{"compound": "GaMgAg₂F₇ weberite", "system": "valence-band holes", "method": "r²SCAN+SOC", "remark": "The holes are so heavy that they may hop rather than move in bands, which the calculation assumes", "Seebeck coefficient at 900 K (doping 1e+18 per cm³) [μV/K]": 875, "Seebeck coefficient at 900 K (doping 1e+19 per cm³) [μV/K]": 677, "Seebeck coefficient at 900 K (doping 1e+20 per cm³) [μV/K]": 478, "Seebeck coefficient at 900 K (doping 1e+21 per cm³) [μV/K]": 278}
{"compound": "TaSnF₇", "space_group": "P2₁/m", "system": "electrons as charge carriers", "method": "HSE06+SOC", "Seebeck coefficient at 900 K (doping 1e+18 per cm³) [μV/K]": -803, "Seebeck coefficient at 900 K (doping 1e+19 per cm³) [μV/K]": -605, "Seebeck coefficient at 900 K (doping 1e+20 per cm³) [μV/K]": -407, "Seebeck coefficient at 900 K (doping 1e+21 per cm³) [μV/K]": -212}